Calculated properties

compound; symmetry; system; method; remark; result
NiAl; #221; Zr randomly substituted for Al, 2.8 per 100 lattice sites, or 6% of the Al sites; PBEsol; -; "RMS atomic displacement from lattice sites 0.06 Å; largest principal strain against the perfect crystal at equal volume, in any cell, uncertain by up to 2 points 0.3 %"
freestanding (111)-oriented Hf0.5Zr0.5O2 thin film 6 cation layers thick, cut from the ferroelectric orthorhombic Pca2_1 phase; -; polar axis c, Hf and Zr in alternate planes, 1×2 cell, with 2 × (OH⁻ added on the positive face and H⁺ added on the negative face), doped with 2 La for Hf and 1 O vacancy per 91 Å² cell, dopants in the outermost cation layer at the polarization's positive face; one-shot HSE06 on r2SCAN+rVV10 orbitals and geometries; "the same calculation in r2SCAN+rVV10 missed its lab check; includes a lasting rearrangement of the host"; segregation energy relative to the film center (negative if favorable) -2.379 eV per La
gas-phase oxidative addition Ru(chd)(CO)2 + PH3 → RuH(PH2)(chd)(CO)2; -; chd: 1,3-cyclohexadiene; ωB97X-D3(BJ); -; "S(TS) − ΣS(isolated starting reactants) at 298 K and 1 bar for step 2 of 2 on the singlet path -162.6 J/(mol K); zero-point energy contribution to the transition-state enthalpy relative to the separated reactants (singlet pathway, step 2 of 2) 4.9 kJ mol⁻¹"
Br-doped In2O3 (Ia-3, 4.17% of O sites substituted, 1.9×10²¹ cm⁻³); -; periodic array of neutral dopants, at the undoped r2SCAN lattice, no spin-orbit coupling; LAK on r2SCAN geometries; not checked against measurements; "calculated in-gap impurity band centroid above the valence band edge 0.10 eV; calculated E_min − E_VBM for the impurity band in the gap 0.03 eV; calculated top of the impurity band in the band gap, measured from the valence band maximum 0.14 eV; electron occupancy of the impurity band in the bandgap 100 %; fraction of the in-gap impurity band localized on Br 11 %; contribution of the atoms neighboring Br to the in-gap impurity band 2 %"
amorphous multicomponent oxide with In, Ga and Zn cations in a mole ratio of 1:4:1; -; "Ga atom (bonded to 4 O; 3.40 Å from the defect) at an O vacancy holding one H (charge -1; as H on metal; the missing O was bonded to 2 Ga and 1 Zn; nearest metals Ga at 1.5 Å, Ga at 1.5 Å, Zn at 2.1 Å, Zn at 3.5 Å and Zn at 3.6 Å)"; r2SCAN; "such values missed their lab check; a learned potential made the glass; metals trap two of the electrons, and in HSE06 such forms are almost never as stable as charge +1"; "⁷¹Ga quadrupolar coupling constant C_Q -28.0 MHz; quadrupole asymmetry parameter η 0.41"
baddeleyite (ZrO2); -; Te_O center, charge -1, spin 1/2, on the O site with 3 Zr at a mean 2.09 Å, about C1 symmetry, nucleus: O with 4 Zr at 2.14 to 2.23 Å, 2.14 Å from the atom with the most spin; r2SCAN on HSE06 geometries; -; "¹⁷O NQCC -0.96 MHz; site spin magnetisation (Voronoi-cell integration) 0.036 electrons"
polar o-phase (Pca21) Hf0.5Zr0.5O2 (111) layer between two grounded Ir (111) contacts; -; 6 cation planes thick, ordered alloy, fcc Ir strained to fit the film, abrupt single-domain model, polarization counted from cubic fluorite, with 1/2 H added for each outermost cation at its top interface, polarized toward the top interface, at the interface that the polarization points toward; r2SCAN+rVV10; not checked against measurements; Δz_max of the film's O beyond its outermost cations 0.85 Å
gaseous SiCl(CH3)2(OCH2CH3); -; -; ωB97X-D3(BJ); -; total dipole moment 1.88 D
one strontium atom on an unsupported 1H-WS2 monolayer with two neighbouring columns of sulfur removed; -; -; r2SCAN+rVV10; not checked against measurements; through-sheet diffusion barrier from where the atom lands 5.03 eV
Si2H6 adsorbed on Ru/Si-terminated CsCl-type RuSi(110) precovered with 6.2 CO per nm²; -; 0.97 nm² cell; optB88-vdW//rev-vdW-DF2; "the same calculation in rev-vdW-DF2 missed its lab check on clean surfaces; an adsorbate has partly split; an adsorbed state may be short-lived; it may split as it lands"; "adsorption energy ΔE_ads (exothermic negative) -0.47 eV; change in E_ads with respect to the pristine surface (positive = less strongly bound) 2.07 eV"
rutile-type GeO2(110) bearing 5.6 terminal F/nm² and 5.6 bridging F/nm² after fluorination; -; etch step *GeF + HCl(g) → *GeF-Cl + H (on 1 O) (HCl splitting its H-Cl bond), 1.07 nm² cell; rev-vdW-DF2//r2SCAN+rVV10; "not checked against measurements; sensitive to the slab's thickness"; energy of adsorption before reaction (negative = favourable) -0.23 eV
α-Ge; -; nearest-neighbor As_Ge–S_Ge pair, at the measured lattice, charge +1, C3v symmetry; HSE06; -; ⟨d(S–Ge)⟩ (defect S, 3 neighbors, 64-site cell, 1 k-point) 2.375 Å
charge-compensated Al/Gd co-doped polar orthorhombic Hf0.5Zr0.5O2 (Pca2_1) with Al on 3.12% and Gd on 3.12% of cation sites and vacancies on 1.56% of O sites; -; stress-free, one quasi-random Hf15Zr15AlGdO63 cell; HSE06; not checked against measurements; "Hill-averaged bulk modulus 197 GPa; modulus of rigidity (Hill average) 99 GPa"
ZrN (100) surface, bare before adsorption, with 2.4 × 10¹⁴ H atoms/cm² adsorbed; -; 0.84 nm² cell; RPBE//r2SCAN+rVV10; -; "φ 3.84 eV; ΔΦ relative to the unmodified surface 1.71 eV"
non-crystalline In-Ga oxide of metal composition In:Ga = 1:2; -; 48 Ga atoms, defect-free, quenched sample 5; r2SCAN; "not checked against measurements; a learned potential made the glass"; "mean initial-state Ga 1s BE shift of the 21 atoms with 4 O nearest neighbors (vs. the overall Ga mean) 0.02 eV; mean initial-state Ga 1s BE shift of the 27 atoms with 5 O nearest neighbors (vs. the overall Ga mean) -0.02 eV"
the gas-phase protolysis SiF3OH + H2O → SiF2(OH)2 + HF; -; -; ωB97X-D3(BJ); -; "entropy of reaction at 298 K and 1 bar -0.5 J/(mol K); ΔZPE of reaction -1.9 kJ mol⁻¹"